Computed values

At the PBE+D3(BJ) level, WNb3S7Se (P3m1) (-0.5% biaxial strain parallel to (0001)) shows a strain normal to the (0001) plane of 0.159 %.